We ran r²SCAN+rVV10 on GaN(0001), with three F for every four top Ga atoms, after adsorbing 7.6 HF per nm² (1.05 nm² cell) (remark: a rebuilt layer, which a real surface needn't reach; from a provisional projection; the polar slab has an unscreened field) and found that its mean ICOHP for H-N pairs where the added H binds to 1 N is -9.12 eV and its ICOBI-derived mean bond order of H–N bonds formed by added H having 1 N in the first coordination shell is 0.83.
We ran r²SCAN+rVV10 on reconstructed amorphous Si3N4 containing F and NH, after uptake of 6.9 HF per nm² (1.16 nm^2 surface supercell) (remark: a rebuilt layer, which a real surface needn't reach; from a provisional projection; one patch of a glass that a learned potential made) and found that its mean ICOHP for H-N pairs where the added H binds to 1 N is -8.88 eV and its ICOBI-derived mean bond order of H–N bonds formed by added H having 1 N in the first coordination shell is 0.84.